AuFe2Zn (P4/mmm) | LDA | density of states N(E) averaged over approximately E_F ± 0.2 eV 0.758 states/eV per atom | mean Fermi speed 2.830 10⁵ m/s | spin polarization ratio near the Fermi energy -68.52 % | max. atomic spin moment m_s 2.585 Bohr magnetons
K2MgZnSTe2 (Cm) | LDA | computed band-gap energy 1.92 eV
In6P2AsSb3 (P3m1) | PBEsol | computed band-gap energy 0.00 eV
PtNiNb (C2/c), +4.5% (001) biaxial strain | PBEsol (remark: without LO-TO splitting) | highest phonon wavenumber at q = 0 (without LO–TO splitting) 269 cm⁻¹